Q: What does DFT-HSE06 give for Co migration by the interstitial mechanism in cubic Sc2O3 (Ia-3) (path: the lowest for long-range travel, charge +1) (remark: the supercell may bias an open shell's anisotropy; not checked against measurements)?
A: The biaxial strain sensitivity of the activation energy for migration, (001) plane, tension positive, signed minimum over orientations is -94 meV/%, the strain derivative of the migration barrier for biaxial strain in the (001) plane (tensile positive), maximum over orientations is -16 meV/%, the lowest (signed) strain coefficient of the migration energy among orientations, under uniaxial tension along [110] is -71 meV/% and the maximum strain derivative of the migration barrier over orientations, uniaxial stress along [110] (tensile strain positive) is 59 meV/%.

Task: estimate the DFT-r2SCAN result for interstitial Pt (Pt_i) diffusion in ZnO (path: the lowest for long-range travel within one plane, charge +1) (remark: a rival form or path lies close; the supercell may bias an open shell's anisotropy; not checked against measurements).
Answer: strain derivative of the migration barrier for biaxial strain in the (001) plane (tensile positive) -32 meV/%, lowest (signed) strain coefficient of the migration energy among orientations, under uniaxial tension along [100] -31 meV/% and maximum strain derivative of the migration barrier over orientations, uniaxial stress along [100] (tensile strain positive) 6 meV/%

Q: What does DFT-PBEsol give for interstitial Fe (Fe_i) diffusion in zircon-type HfSiO4 (path: the lowest for long-range travel along one line, charge +3) (remark: the supercell may bias an open shell's anisotropy; not checked against measurements)?
A: The strain derivative of the migration barrier for biaxial strain in the (001) plane (tensile positive) is -42 meV/% and the slope of the hopping barrier versus tensile strain for uniaxial loading along [100] is -20 meV/%.

Task: estimate the DFT-r2SCAN result for interstitial Mo (Mo_i) diffusion in tetragonal ZrSiO4 (I41/amd) (path: the lowest for long-range travel along one line, charge +2) (remark: the supercell may bias an open shell's anisotropy; not checked against measurements).
Answer: strain derivative of the migration barrier for biaxial strain in the (001) plane (tensile positive) -136 meV/%, lowest (signed) strain coefficient of the migration energy among orientations, under uniaxial tension along [100] -74 meV/% and maximum strain derivative of the migration barrier over orientations, uniaxial stress along [100] (tensile strain positive) -56 meV/%